[transition-state theory on PBEsol with r²SCAN+rVV10's prefactor] a single Mn adatom at an A step (with a square microfacet) of Zn(0001) (remark: the same calculation in r2SCAN+rVV10 missed its lab check on barriers; the adatom is metastable, as it's lower once it enters or rearranges the surface; the prefactor is assumed, and may be tenfold off; only a scale, as the barrier is under 3 kT): frequency per pathway of exchange descent at the step edge at 400 °C = 1.6e+11 s⁻¹